Simulation summary

C8H8O2Te2 (P-1) was studied in r2SCAN, where its calculated band gap equals 0.74 eV. Within HSE06, Cl₆Cs₂KMo (Fm-3m, no. 225) is found to have a density of 3.130 g/cm³, a mean distance to the nearest neighbour of 2.790 Å, a lattice constant a of 10.92 Å and a mean distance from the Cl site to its first shell of neighbours of 2.449 Å.